Computed values

## BaSr$_4$Au$_2$O$_8$ (#139)
r2SCAN results
magnetic moment per atom: 0.00 Bohr magnetons per atom

## Cu$_{16}$Mo$_7$O$_{32}$Te (#23)
r2SCANh results
magnetic moment per atom: 0.00 Bohr magnetons per atom

## Tb$_2$Ta$_2$C$_3$ (#12)
r2SCAN results
remark: 4f moments left out
magnetic moment per atom: 0.00 Bohr magnetons per atom

## Mg$_3$NiRh$_2$ (#65)
r2SCAN results
remark: the magnetic order is undecided
magnetic moment per atom: 0.00 Bohr magnetons per atom

## Ni$_2$Rh$_3$ (#12)
r2SCAN results
magnetic moment per atom: 0.00 Bohr magnetons per atom

## NiAs-type CoSb (P63/mmc)
r2SCAN results
magnetic moment per atom: 0.00 Bohr magnetons per atom

## LaY$_3$Sc$_4$O$_{12}$ (#6)
r2SCAN results
magnetic moment per atom: 0.00 Bohr magnetons per atom

## AgBSe$_2$ (#122)
r2SCAN results
magnetic moment per atom: 0.00 Bohr magnetons per atom

## Gd(SH)S (#166)
r2SCAN+rVV10 results
magnetic moment per atom: 0.00 Bohr magnetons per atom

## Nb$_5$Si$_4$ (#92)
r2SCAN results
magnetic moment per atom: 0.00 Bohr magnetons per atom

## Mg$_7$In$_5$ (#123)
r2SCAN results
magnetic moment per atom: 0.00 Bohr magnetons per atom

## Sn$_2$Sb$_2$Se$_5$ (#62)
r2SCAN+rVV10 results
magnetic moment per atom: 0.00 Bohr magnetons per atom